First-principles data

SbTe in P-3m1, substitutional phosphorus on the antimony site (site 2 of 3), 1 in 24
functional: rVV10
energy of substitution: 0.84 eV